Simulation summary

1. Fr2NaGaCl6 in Fm-3m: r²SCAN+rVV10 calculated electronic band gap 3.36 eV
2. PdPtS2 in No. 53: r2SCAN E_hull 2 meV per atom, cohesive energy E_c 4.43 eV atom⁻¹, ρ 8.09 g/cm^3, DFT+SOC formation energy -0.489 eV atom⁻¹
3. La8Sb3PTe4 in No. 166: r²SCAN+rVV10 ε″ (interband, 3 eV) 8.2, ε″ (interband, 5 eV) 8.6
4. C21H14N2OS in No. 2: r²SCAN+rVV10 effective mass of electrons 8.30 m_e
5. KThF5 in No. 15: r2SCAN electric field gradient (EFG) V_zz at potassium nuclei -1.08 ×10²¹ V/m², EFG asymmetry parameter η at the K site 0.06, abs(C_Q) for K 1.57 MHz, max. NQR freq. (K) 0.787 MHz, electric field gradient (EFG) V_zz at thorium nuclei -25.4 ×10²¹ V/m², EFG asymmetry parameter η at the Th site 0.87
6. La2Pd4GeSb3 in No. 115: r2SCAN plasma frequency 3.68 eV, v_F,rms 5.15 ×10⁵ m/s, ρλ 20.6 ×10⁻¹⁶ Ω m², minimum plasma energy ħω_p 2.62 eV, highest plasma frequency ω_p in any direction 4.11 eV, ρλ along the most favorable axis 16.6 ×10⁻¹⁶ Ω m²
7. CsMoH2Br8 in No. 2: r²SCAN+U+rVV10 shifted to the HSE06 gap refractive index at 589 nm in a direction 16° from the b axis 1.69, 589 nm refractive index along an indicatrix axis inclined at 26° to a 1.82, refractive index at 18° from [001] at a wavelength of 589 nm 2.36
8. Ti5NbSb2 in No. 115: r2SCAN PDOS(E_F) of titanium 3d orbitals per eV per atom of Ti 0.77, PDOS(E_F) of niobium 4d orbitals per eV per atom of Nb 0.67, PDOS(E_F) of antimony 5s orbitals per eV per atom of Sb 0.006, PDOS(E_F) of antimony 5p orbitals per eV per atom of Sb 0.077